an O vacancy near the interface of amorphous Al2O3 on monolayer WSe2, 5.5 Å into the amorphous Al2O3 from interface 2, at a site bonded to 3 Al by HSE06+D3(BJ) (remark: one site in one model; one charge is only metastable; includes a wider rearrangement of the stack; an unsure charge correction; a lower structure may be missing; this method missed its lab check) -> (+2/+1) charge transition level above the VBM of monolayer WSe₂ 2.06 eV, (+2/+1) defect level below EC of 1L WSe₂ -0.31 eV, E(+2/+1) − EV, with EV of amorphous Al₂O₃ 4.37 eV, energy from the +2/+1 transition level up to the amorphous Al₂O₃ CBM 1.07 eV